First-principles data

Q: What does r2SCAN+D3(BJ)-ATM give for a VK2Br6(001) slab in C2/m (11.8 Å slab)?
A: The magnetization M is 0.11 Bohr magnetons per atom.

Task: estimate the HSE06 hybrid DFT result for RuIr2Co in P4/mmm (remark: doubtful).
Answer: magnetization M 0.55 Bohr magnetons per atom

Q: What does DFT (PBEsol) give for a Co3Fe4(0001) slab in R-3m (17.0 Å slab)?
A: The magnetization M is 2.27 Bohr magnetons per atom.

Q: What does HSE06 hybrid DFT give for iridium(IV) fluoride in Fdd2?
A: The magnetization M is 0.20 Bohr magnetons per atom.

Q: What does r2SCAN meta-GGA give for the (110) surface of Zr2Ti2CrN5 in I4/mmm (4.4 Å film)?
A: The magnetization M is 0.34 Bohr magnetons per atom.

Task: estimate the HSE06 hybrid DFT result for a CuCo3(110) slab in P4/mmm (8.7 Å slab) (remark: doubtful: the cells may be in different spin or electronic states, so their differences needn't come from the stated change).
Answer: magnetization M 1.45 Bohr magnetons per atom

Task: estimate the DFT-LDA result for a MnKSbI6(11-20) slab in P312 (15.1 Å slab).
Answer: magnetization M 0.56 Bohr magnetons per atom

Q: What does WC give for BaSrZrMnO6 in F-43m (remark: not the ground state)?
A: The magnetization M is 0.30 Bohr magnetons per atom.

Task: estimate the r2SCAN meta-GGA result for Ni2PdPtFe2 in P4/mmm.
Answer: magnetization M 1.37 Bohr magnetons per atom

Q: What does DFT (PBEsol) give for a (11-20)-oriented surface of potassium hexafluoroiridate(V) in R-3m (7.6 Å slab)?
A: The magnetization M is 0.25 Bohr magnetons per atom.

Task: estimate the r2SCAN meta-GGA result for Rh2NdB2C in I4/mmm.
Answer: magnetization M 0.53 Bohr magnetons per atom

Q: What does DFT (PBEsol) give for a PtFe2Mn(100) slab in I4/mmm (5.4 Å slab) (remark: not the ground state)?
A: The magnetization M is 2.40 Bohr magnetons per atom.

Task: estimate the HSE06 hybrid DFT result for a (010) film of Cr2O3 (about 8 Å thick, with Al for the outermost Cr).
Answer: magnetization M 0.60 Bohr magnetons per atom

Q: What does HSE06 hybrid DFT give for CoIr4 in I4/m?
A: The magnetization M is 0.50 Bohr magnetons per atom.

Q: What does r2SCAN meta-GGA give for the (100) surface of Ti2VO6 in Pnnm (7.0 Å film)?
A: The magnetization M is 0.11 Bohr magnetons per atom.

Task: estimate the DFT-LDA result for Sn2Cr2AgCuSe8 in Imm2.
Answer: magnetization M 0.42 Bohr magnetons per atom

Q: What does DFT-LDA give for a (100) thin film of GaNi4Pt4 (slab thickness of about 8 Å, indexed in the ordered cell, Ni atoms nearest the surface replaced with Co)?
A: The magnetization M is 0.60 Bohr magnetons per atom.

Q: What does HSE06 hybrid DFT give for a Cu2MnMgS4(100) slab in I-42m (13.3 Å slab)?
A: The magnetization M is 0.47 Bohr magnetons per atom.

Task: estimate the HSE12s result for a Ni8P(100) slab in I4/mmm (10.9 Å slab) (remark: doubtful: the cells may be in different spin or electronic states, so their differences needn't come from the stated change).
Answer: magnetization M 0.81 Bohr magnetons per atom

Q: What does DFT (PBEsol) give for a Ga3CuGd(100) slab in I4mm (8.2 Å slab)?
A: The magnetization M is 1.42 Bohr magnetons per atom.

Task: estimate the optB88-vdW result for NiAgRb2F6 in Fm-3m.
Answer: magnetization M 0.10 Bohr magnetons per atom

Q: What does DFT (PBEsol) give for a PtCo(001) slab in P4/nmm (14.4 Å slab)?
A: The magnetization M is 1.06 Bohr magnetons per atom.

Task: estimate the r2SCAN meta-GGA result for a Co5Ir2(11-20) slab in R-3m (5.2 Å slab).
Answer: magnetization M 1.57 Bohr magnetons per atom

Task: estimate the HISS result for the (010) surface of SrNiF4 in Cmc21 (7.2 Å film) (remark: not the ground state).
Answer: magnetization M 0.33 Bohr magnetons per atom